Q: What does r2SCAN give for an O atom (bonded to 1 In and 2 Ga; 3.78 Å from the defect) at an O vacancy (charge 0; the missing O was bonded to 1 In and 2 Zn; nearest metals Zn at 1.4 Å, In at 1.7 Å, Zn at 1.8 Å, In at 3.2 Å and Zn at 3.5 Å) in InGaZnO4 (amorphous, quench rate = 270 K/ps) (remark: not checked against measurements; a learned potential made the glass; the structure isn't a minimum in HSE06; with the core hole its sign may differ)?
A: The initial-state chemical shift of the O 1s binding energy from its mean in the defect-free film is -0.14 eV and the initial-state O 1s core-level binding energy shift relative to the same atom in the defect-free structure is 0.02 eV.